Calculated properties

Crystal & Symmetry & Theory & Shortest Se–neighbor distance in the first coordination shell [Å] & Maximum first-shell Se–neighbour separation r_max [Å] \\
\hline
InSe (indium monoselenide) & C2/m, No. 12 & HSE06+D3 & 2.664 & 2.674 \\
Cu2CdGeSe3Te & Cm, No. 8 & r²SCAN & 2.410 & 2.683 \\
Cu2ZnSnSeTe3 & Cm, No. 8 & r²SCAN & 2.424 & 2.627 \\
In4TeSe2S & Cm, No. 8 & r²SCAN+D3(BJ) & 2.628 & 2.674 \\